Computed values

Q: What does LC-ωPBE-D3(BJ)/SMD//B3LYP-D4 give for the aqueous cleavage of the Si-N bond of Si(NH2)F2-N(SiH3)2 (a cluster model of silicon nitride) by HF with H3O⁺ (3 further explicit waters, etchant at 1 mol/L, its parts already together, associative path) (remark: this method missed its lab check)?
A: The ΔG(separated reactants → reactant complex) at 25 °C is 17.3 kJ mol⁻¹, the free energy of TS1 (Si–F formation with H transfer) relative to the isolated reactants at 25 °C is 20.6 kJ mol⁻¹, the free-energy difference at 25 °C (first intermediate, an adduct, minus separated reactants) is -33.6 kJ mol⁻¹, the relative free energy of TS2 at 25 °C (Si-O bond formation, separated reactants taken as zero) is -13.6 kJ mol⁻¹, the relative free energy at 25 °C of the adduct formed as the second intermediate, with the sum of the isolated reactants set to zero is -31.7 kJ mol⁻¹ and the Gibbs free energy change at 25 °C from the isolated reactants to the third transition state (transfer of hydrogen) is -22.4 kJ mol⁻¹.

Q: What does ωB97M-V/SMD//B3LYP-D4 give for the aqueous cleavage of the Si-N bond of Si(NH2)2F-NHSiH3 (a cluster model of silicon nitride) by F⁻ (4 further explicit waters, etchant at 1 mol/L, associative path) (remark: this method missed its lab check)?
A: The ΔG(separated reactants → reactant complex) at 25 °C is 21.6 kJ mol⁻¹, the free energy of TS1 (Si–O formation with H transfer) relative to the isolated reactants at 25 °C is 63.9 kJ mol⁻¹, the free-energy difference at 25 °C (first intermediate, an adduct, minus separated reactants) is 45.0 kJ mol⁻¹, the relative Gibbs energy of TS2 (2 H transfers, 25 °C, separated reactants = 0) is 60.0 kJ mol⁻¹, the relative free energy at 25 °C of the adduct formed as the second intermediate, with the sum of the isolated reactants set to zero is -25.1 kJ mol⁻¹ and the Gibbs free energy of TS3 (Si-F bond formation) relative to the separated reactants at 25 °C is 42.4 kJ mol⁻¹.

Task: estimate the LC-ωPBE-D3(BJ)/SMD//B3LYP-D4 result for the aqueous cleavage of the Hf-O bond of Hf(OH)3-OHf(OH)3 (a cluster model of HfO2) by F⁻ (3 further explicit waters, etchant at 1 mol/L, a path on which the metal first binds the new group) (remark: this method missed its lab check; includes the metal's uptake of water; the metal may hold too few waters; forms with a further bridge, which can be much lower, were left out).
Answer: ΔG(separated reactants → reactant complex) at 25 °C -33.7 kJ mol⁻¹, G_rel of the 1st TS (forming Hf–F bond, 25 °C, zero at separated reactants) -10.4 kJ mol⁻¹, ΔG of the intermediate vs. separated reactants (bond intact, new ligand other than H2O on the metal, 25 °C) -92.9 kJ mol⁻¹, Gibbs energy of the Hf–O cleavage transition state (TS2) at 25 °C measured from the reactants at infinite separation -40.6 kJ mol⁻¹ and Gibbs free energy of the product complex relative to the separated reactants at 25 °C -41.1 kJ mol⁻¹

Task: estimate the PBE0-D3(BJ)/SMD//B3LYP-D4 result for the aqueous oxidation of the Si-H bond of Si(SiH3)(PH2)(OH)-H (a cluster model of silicon with phosphorus) by H2O2 (microsolvated by 3 additional H2O, c(etchant) = 1 mol/L, oxidation in multiple steps) (remark: this method missed its lab check).
Answer: ΔG(separated reactants → reactant complex) at 25 °C 15.3 kJ mol⁻¹, G(adduct intermediate) − G(separated reactants) at 25 °C 72.1 kJ mol⁻¹, Gibbs free energy change from the separate reactants to transition state 2 (O–H bond formation, Si–H and O–O bond rupture, H transfer) at 25 °C 99.2 kJ mol⁻¹ and Gibbs free energy of the product complex relative to the separated reactants at 25 °C -423.7 kJ mol⁻¹

Q: What does LC-ωPBE-D3(BJ)/SMD//B3LYP-D4 give for the aqueous cleavage of the Si-H bond of Si(OH)-H on an edge of a ten-atom cage cut from silicon and capped with H, as on a (100) face (a cluster model of silicon) by HF2⁻ (3 added explicit waters, c(etchant) = 1 mol/L, along the associative path) (remark: this method missed its lab check)?
A: The ΔG(separated reactants → reactant complex) at 25 °C is 21.6 kJ mol⁻¹, the G_rel of the 1st TS (Si–F formation with 2-fold H transfer, 25 °C, separated reactants as reference) is 59.6 kJ mol⁻¹, the G(adduct intermediate) − G(separated reactants) at 25 °C is 42.2 kJ mol⁻¹, the ΔG(TS2) vs. separated reactants (Si-H breaks, 2 H transfers, 25 °C) is 79.7 kJ mol⁻¹ and the Gibbs free energy of the product complex relative to the separated reactants at 25 °C is -58.6 kJ mol⁻¹.

Q: What does ωB97M-V/C-PCM//B3LYP-D4 give for the oxidation of the Ge–H bond in the germanium cluster model Ge(GeH3)2F-H by HO2⁻ in water (microsolvated by 3 additional H2O, c(etchant) = 1 mol/L, oxidation in multiple steps) (remark: this method missed its lab check)?
A: The ΔG(separated reactants → reactant complex) at 25 °C is 10.7 kJ mol⁻¹, the G(adduct intermediate) − G(separated reactants) at 25 °C is -22.6 kJ mol⁻¹ and the Gibbs free energy of the product complex relative to the separated reactants at 25 °C is -385.1 kJ mol⁻¹.

Q: What does ωB97M-V/C-PCM//B3LYP-D4 give for the Si-C hydrolysis step in acidic wet etching of low-k OSG (modeled by the SiF3-CH3 cluster) with aqueous H3O⁺ (6 added explicit waters, c(etchant) = 1 mol/L, along the associative path) (remark: this method missed its lab check; probably too high, as the hydronium must stay beside the bond)?
A: The ΔG(separated reactants → reactant complex) at 25 °C is 36.9 kJ mol⁻¹, the free energy of TS1 (Si–O formation with H transfer) relative to the isolated reactants at 25 °C is 73.6 kJ mol⁻¹, the G(adduct intermediate) − G(separated reactants) at 25 °C is 76.5 kJ mol⁻¹, the relative free energy of TS2 at 25 °C (Si-C cleavage and H transfer, separated reactants taken as zero) is 169.2 kJ mol⁻¹ and the Gibbs free energy of the product complex relative to the separated reactants at 25 °C is -47.3 kJ mol⁻¹.

Task: estimate the ωB97M-V/C-PCM//B3LYP-D4 result for Si-Si scission by F⁻(aq) (Si model cluster: SiH2(OH)-Si(SiH3)3) (3 added explicit waters, c(etchant) = 1 mol/L, along the associative path) (remark: this method missed its lab check).
Answer: ΔG(separated reactants → reactant complex) at 25 °C 20.9 kJ mol⁻¹, G_rel of the 1st TS (forming Si–F bond, 25 °C, zero at separated reactants) 34.1 kJ mol⁻¹, free-energy difference at 25 °C (first intermediate, an adduct, minus separated reactants) 25.7 kJ mol⁻¹, ΔG(separated reactants → TS2) for Si–Si bond cleavage at 25 °C 50.0 kJ mol⁻¹, ΔG(IM2) relative to isolated reactants (bond cleaved, new group on central atom, T = 25 °C) -3.9 kJ mol⁻¹ and Gibbs free energy change at 25 °C from the isolated reactants to the third transition state (transfer of hydrogen) 14.8 kJ mol⁻¹

Task: estimate the LC-ωPBE-D3(BJ)/SMD//B3LYP-D4 result for the oxidation of the Si–Si bond in the silicon cluster model SiH2(OH)-Si(SiH3)3 by HO2⁻ in aqueous solution (microsolvated by 3 additional H2O, c(etchant) = 1 mol/L, oxidation in multiple steps) (remark: this method missed its lab check).
Answer: ΔG(separated reactants → reactant complex) at 25 °C -15.3 kJ mol⁻¹, G_rel of the 1st TS (forming Si–O bond, 25 °C, zero at separated reactants) 24.7 kJ mol⁻¹, G(adduct intermediate) − G(separated reactants) at 25 °C -2.4 kJ mol⁻¹, Gibbs free energy of TS2 (Si–O bond formation, Si–Si and O–O bond cleavage) relative to the separated reactants at 25 °C 35.2 kJ mol⁻¹ and Gibbs free energy of the product complex relative to the separated reactants at 25 °C -501.2 kJ mol⁻¹

Task: estimate the PBE0-D3(BJ)/SMD//B3LYP-D4 result for Zr–N bond scission by H3PO4(aq) in the Zr(OH)3-NH2 cluster model of an oxidized Zr nitride surface (microsolvated by 3 extra waters, 1 mol/L etchant, metal binds the entering ligand first) (remark: this method missed its lab check; includes the metal's uptake of water; the metal may hold too few waters).
Answer: ΔG(separated reactants → reactant complex) at 25 °C -111.4 kJ mol⁻¹, G_rel of the 1st TS (forming Zr–O bond, 25 °C, zero at separated reactants) -73.8 kJ mol⁻¹, Gibbs free energy at 25 °C of intermediate Int1 (after the metal binds a new ligand other than water, before bond cleavage) referenced to the infinitely separated reactants -146.4 kJ mol⁻¹, relative free energy of TS2 at 25 °C (Zr-O bond formation, separated reactants taken as zero) -105.0 kJ mol⁻¹, ΔG(separated reactants → Int2) at 25 °C, with the bond still intact and a new ligand other than water on the metal -144.3 kJ mol⁻¹ and Gibbs energy of the third activated complex (breaking of the Zr-N bond and transfer of H) minus that of the separated reactants at 25 °C -102.3 kJ mol⁻¹

Task: estimate the PBE0-D3(BJ)/SMD//B3LYP-D4 result for the rupture of the Si–O linkage of Si(OH)3-OH by H3PO4 acting together with H3O⁺ in water (microsolvated by 3 additional H2O, c(preassociated etchant) = 1 mol/L, associative path) (remark: this method missed its lab check).
Answer: ΔG(separated reactants → reactant complex) at 25 °C 7.0 kJ mol⁻¹, G(adduct intermediate) − G(separated reactants) at 25 °C 40.8 kJ mol⁻¹, Gibbs energy of the Si–O cleavage transition state (TS2) at 25 °C measured from the reactants at infinite separation 47.3 kJ mol⁻¹ and Gibbs free energy of the product complex relative to the separated reactants at 25 °C 7.3 kJ mol⁻¹

Task: estimate the r2SCAN-D4/SMD//B3LYP-D4 result for the oxidative attack of the HO2⁻ ion in water on the Si–Si bond of SiHF-Si at a (100)-type edge of the hydrogen-terminated Si10 cage model of silicon (microsolvated by 3 additional H2O, c(etchant) = 1 mol/L, oxidation in multiple steps) (remark: this method missed its lab check).
Answer: ΔG(separated reactants → reactant complex) at 25 °C 19.5 kJ mol⁻¹, G(adduct intermediate) − G(separated reactants) at 25 °C -30.1 kJ mol⁻¹, ΔG(TS2) vs. separated reactants (Si–O formation, Si–Si and O–O scission, H transfer, 25 °C) -40.0 kJ mol⁻¹ and Gibbs free energy of the product complex relative to the separated reactants at 25 °C -514.4 kJ mol⁻¹

Q: What does ωB97M-V/SMD//B3LYP-D4 give for the Si–O bond-breaking step in the wet etching of SiO2 (modeled by the Si(OSiH3)(OH)2-OSiH3 cluster) by aqueous HF with acetic acid (microsolvated by 3 additional H2O, c(preassociated etchant) = 1 mol/L, associative path) (remark: this method missed its lab check)?
A: The ΔG(separated reactants → reactant complex) at 25 °C is 20.2 kJ mol⁻¹, the G_rel of the 1st TS (forming Si–F bond, 25 °C, zero at separated reactants) is 54.3 kJ mol⁻¹, the free-energy difference at 25 °C (first intermediate, an adduct, minus separated reactants) is 37.1 kJ mol⁻¹, the relative free energy at 25 °C of the adduct formed as the second intermediate, with the sum of the isolated reactants set to zero is 36.5 kJ mol⁻¹ and the Gibbs free energy of the product complex relative to the separated reactants at 25 °C is 13.2 kJ mol⁻¹.

Q: What does ωB97M-V/SMD//B3LYP-D4 give for the aqueous cleavage of the Ge-Ge bond of GeH2(GeH3)-GeH3 (a cluster model of germanium) by HF with HCl (explicit solvation by 3 extra waters, 1 molar etchant in preassociated form, direct channel, not via an adduct) (remark: this method missed its lab check)?
A: The ΔG(separated reactants → reactant complex) at 25 °C is 30.2 kJ mol⁻¹, the activation free energy with respect to the isolated reactants at 25 °C (Ge–Ge scission with Ge–F formation and 2 H transfers) is 162.7 kJ mol⁻¹ and the Gibbs free energy of the product complex relative to the separated reactants at 25 °C is 27.0 kJ mol⁻¹.

Q: What does LC-ωPBE-D3(BJ)/SMD//B3LYP-D4 give for neutral Si–Ge bond hydrolysis in SiH2(OH)–Ge(GeH3)3 (SiGe cluster model) in water (direct reaction in pure water with 3 more waters included explicitly, no intermediate adduct) (remark: this method missed its lab check)?
A: The ΔG(separated reactants → reactant complex) at 25 °C is 16.3 kJ mol⁻¹, the Gibbs free energy of the first transition state (Si–O formation, Si–Ge cleavage and H transfer) relative to the separated reactants at 25 °C is 87.7 kJ mol⁻¹, the Gibbs energy with respect to the infinitely separated reactants of the intermediate with the bond cleaved and a new group attached to the centre at 25 °C is 69.0 kJ mol⁻¹, the Gibbs energy ΔG of transition state 2 (transfer of hydrogen) relative to the infinitely separated reactants at 25 °C is 64.8 kJ mol⁻¹ and the Gibbs free energy of the product complex relative to the separated reactants at 25 °C is -56.2 kJ mol⁻¹.

Task: estimate the r2SCAN-D4/SMD//B3LYP-D4 result for water attack that cleaves the Hf–N bond of the oxidized hafnium nitride surface model Hf(OH)3-NHHf(OH)3 in an aqueous medium (hydrolysis in pure water, 3 additional explicit water molecules) (remark: this method missed its lab check; includes the metal's uptake of water; the metal may hold too few waters; forms with a further bridge, which can be much lower, were left out).
Answer: ΔG(separated reactants → reactant complex) at 25 °C -145.7 kJ mol⁻¹, ΔG(separated reactants → TS) at 25 °C for Hf–N rupture -99.9 kJ mol⁻¹ and Gibbs free energy of the product complex relative to the separated reactants at 25 °C -199.3 kJ mol⁻¹